{"formula": "gaseous ZrCl3(NHtBu)⁺", "case": "doublet, cation of: (tert-butylamido)trichlorozirconium", "xc": "ωB97X-D3(BJ)", "maximum bond angle θ(Cl-Zr-N) [deg]": 110}
{"formula": "gaseous ZrCl3(NSi2H6)", "case": "name: trichloro(disilylamido)zirconium", "xc": "ωB97X-D3(BJ)", "maximum bond angle θ(Cl-Zr-N) [deg]": 112}
{"formula": "gaseous ZrCl4(py)", "case": "name: tetrachloro(pyridine)zirconium", "xc": "ωB97X-D3(BJ)", "maximum bond angle θ(Cl-Zr-N) [deg]": 178}